MACE-MPA-0 (machine-learned potential) run on Cu2Ni3Sn2 [#8], (010) surface plane, thickness t = 3.9 Å finished: surface energy σ = 0.96 J/m2
HSE12 run on V4Rh5 [I4/mmm], (100) surface, 8.0 Å film (remark: doubtful: it includes the strain energy of another functional's geometry) finished: surface energy σ = 2.68 J/m2
DFT (PBEsol) run on CaMgAu4In2 [R-3m], (11-20) surface, 7.1 Å film finished: surface energy σ = 0.81 J/m2
PET-OMat-S (machine-learned potential) run on CoCuPt2 [#123], (110) surface plane, thickness t = 7.6 Å finished: surface energy σ = 1.98 J/m2
AM05 run on Y8Al [I4/mmm], (100) surface, 10.4 Å film (remark: doubtful: it includes the strain energy of another functional's geometry) finished: surface energy σ = 1.26 J/m2
WC run on IrSiTe [#14], (001) surface plane, thickness t = 14.5 Å (remark: doubtful: it includes the strain energy of another functional's geometry) finished: surface energy σ = 1.24 J/m2
N12 run on C2SV4Zn [#187], (11-20) surface plane, thickness t = 4.5 Å (remark: doubtful: it includes the strain energy of another functional's geometry) finished: surface energy σ = 2.40 J/m2
hybrid DFT (HSE06) run on K2Ni3Se4 [#70], (010) surface plane, thickness t = 5.2 Å (remark: doubtful: it includes the strain energy of another functional's geometry) finished: surface energy σ = 0.82 J/m2
SevenNet-l3i5 (machine-learned potential) run on Au3Cu2Zr3 [#189], (10-10) surface plane, thickness t = 5.9 Å finished: surface energy σ = 1.50 J/m2
HISS run on MgRu2Sc3 [#123], (110) surface plane, thickness t = 6.8 Å (remark: doubtful: it includes the strain energy of another functional's geometry) finished: surface energy σ = 1.87 J/m2
r2SCAN+SOC run on Hf3Zr2C2N3 [I4mm], (110) surface, 6.8 Å film (remark: doubtful: it includes the strain energy of another functional's geometry) finished: surface energy σ = 1.69 J/m2
DFT (PBEsol) run on Ni3Sn [P63/mmc], (10-10) surface, 9.1 Å film finished: surface energy σ = 1.58 J/m2
DFT (r2SCAN) run on CuHgInTe3 [#8], (010) surface plane, thickness t = 4.4 Å finished: surface energy σ = 0.23 J/m2
HISS+SOC run on KLuO2 [#194], (11-20) surface plane, thickness t = 6.7 Å (remark: doubtful: it includes the strain energy of another functional's geometry) finished: surface energy σ = 1.12 J/m2
HSEsol+SOC run on orthorhombic ClO4Tl, (001) surface plane, thickness t = 11.2 Å (remark: doubtful: it includes the strain energy of another functional's geometry) finished: surface energy σ = 0.08 J/m2
r2SCAN+rVV10 run on SrCaAg2As2 [P-3m1], (11-20) surface, 8.9 Å film finished: surface energy σ = 0.96 J/m2
r2SCAN+SOC run on InPt2SbSr [#11], (010) surface plane, thickness t = 6.8 Å finished: surface energy σ = 0.90 J/m2
DFT (PBEsol) run on C6Nb5Ti [#12], (010) surface plane, thickness t = 14.1 Å finished: surface energy σ = 3.50 J/m2
SevenNet-0 (machine-learned potential) run on BiLaY [#139], (100) surface plane, thickness t = 8.9 Å finished: surface energy σ = 0.50 J/m2
WC run on Mg2Cd2HgTe5 [Imm2], (100) surface, 9.2 Å film (remark: doubtful: it includes the strain energy of another functional's geometry) finished: surface energy σ = 0.33 J/m2
DFT (PBEsol) run on CVZr2 [#194], (11-20) surface plane, thickness t = 6.4 Å finished: surface energy σ = 1.72 J/m2
PET-MAD-S 1.6 (machine-learned potential) run on h-RuScSi, (10-10) surface plane, thickness t = 5.9 Å finished: surface energy σ = 2.30 J/m2
r2SCAN-L run on GeRuSi [#129], (001) surface plane, thickness t = 10.7 Å finished: surface energy σ = 0.98 J/m2
PET-OMat-S (machine-learned potential) run on Au2PdSb2Sn2 [#12], (110) surface plane, thickness t = 11.8 Å finished: surface energy σ = 0.55 J/m2